First-principles data

Formula & Space group & Case & Method & Electron band mass [mₑ] \\
\hline
C2N2O6S2 & C2/c, monoclinic & under an applied pressure of 1.5 GPa & LDA & 3.48 \\
BaZrO3 (barium zirconium oxide) & P21/m, monoclinic & - & LDA & 0.55 \\